{"formula": "LiEuP4O12", "sg": "C2/c", "xc": "r²SCAN", "cv at 298 K [J/(g K)]": 0.593}